plumboselite (Pb<sub>3</sub>O<sub>2</sub>(SeO<sub>3</sub>)) by r2SCAN+rVV10 and r2SCAN (remark: signs depend on the cell's orientation) -> d15 coefficient -23.6 pC/N, d24 coefficient -7.3 pC/N, d31 coefficient 6.0 pC/N, d32 coefficient -3.7 pC/N, d33 coefficient 3.1 pC/N
CdZn<sub>2</sub>S<sub>3</sub> (space group Cc, monoclinic) by r2SCAN -> Kurtz–Perry effective second-harmonic generation coefficient d<sub>KP</sub> 10.1 pm/V, max. d<sub>SHG</sub> (all polarizations parallel) 13.9 pm/V, Miller's rule coefficient Δ 0.111 pm/V